We ran DFT-HSE06 on ordered Hf₀.₅Zr₀.₅SnS₄ (100) [I4̄m2] (thickness t = 12.5 Å) and found that its ionization energy is 6.61 eV.

When S replacing Se (S_{Se}) (3-fold site) in a sheet of Bi2 Se2 Te1 (dopant: S, 25%) is calculated with DFT (LDA) (remark: doubtful), the ionization energy is 5.57 eV.

We ran DFT (LDA) on a 2D sheet of ordered AgBr₀.₅I₀.₅ [P6₃mc] (1-layer) (remark: doubtful) and found that its ionization energy is 6.22 eV.

We ran DFT-r2SCAN on the (101̄0) surface of lead selenide (PbSe) [P6₃/mmc] (thickness t = 10.9 Å) and found that its ionization energy is 4.73 eV.